1. a-HfO$_2$ with an OH site density of 6.7 sites/nm², diethylzinc adsorbed on a full inhibitor layer of butanethiol (bound by BuSH + OH* → C4H9S* + H2O; 3.3 per nm²), less one molecule per cell,, surface cell area 1.19 nm²: r2SCAN+rVV10 (remark: one patch of a glass that a learned potential made) minimum interatomic distance between Zn of the adsorbed molecule and O of the substrate surface 2.32 Å, z(Zn, precursor) − z(top heavy atom, undisturbed layer) 0.0 Å, Bader net charge of the adsorbate -0.02 e
2. bare TiN(100), reaction C2H5S* + H2 → EtSH + H* at a full inhibitor layer of ethanethiol (bound by EtSH → C2H5S* + ½ H2; 5.0 per nm²), 1.78 nm² cell, gas at 10 Pa: transition-state theory on r2SCAN+rVV10 (remark: this method missed its lab check on layers' densities and losses; from a constrained structure, not a true saddle; with estimated vibrations) Arrhenius activation energy of the surface reaction starting from the adsorbed state at 250 °C 0.85 eV, log10 of the pre-exponential factor for the reaction from the adsorbed state in s⁻¹ at 250 °C 14.0, base-10 logarithm of the unimolecular rate constant from the adsorbed state in s⁻¹ at 250 °C 5.8, log10 of the fraction of impinging molecules that react at 250 °C -13.3
3. bare Ru(0001), reaction [C4H9S]* + TiI4 → I* + [C4H9S]TiI3 at a full inhibitor layer of butanethiol (bound by BuSH → C4H9S* + ½ H2; 5.7 per nm²), 1.57 nm² cell: optB88-vdW//r2SCAN+rVV10 (remark: not checked against measurements) reaction energy to the adsorbed products, relative to the separated reactants 0.39 eV, ΔE, separated reactants → separated products 0.86 eV
4. amorphous SiO2 with 4.1 OH per nm², reaction O-H* + MoO2Cl2 → O-MoO2Cl* + HCl at a full inhibitor layer of phenylphosphonic acid (bound by PhPO3H2 + OH* → PC6H6O3* + H2O; 3.4 per nm²), less one molecule per cell,, 1.45 nm² cell, gas at 10 Pa: transition-state theory on rev-vdW-DF2//r2SCAN+rVV10 (remark: not checked against measurements; one patch of a glass that a learned potential made; the slab has a lower form; with estimated vibrations) log10 of the net rate per site in s⁻¹ at 250 °C, ignoring competing reactions -3.6, log10 of the net rate per site in s⁻¹ at 400 °C, ignoring competing reactions -3.0, log10 of the net rate per site in s⁻¹ at 550 °C, ignoring competing reactions -2.6